Simulation summary

HSE run on tetragonal PbF2 (space group No. 129) finished: total magnetic moment per atom = 0.00 Bohr magnetons per atom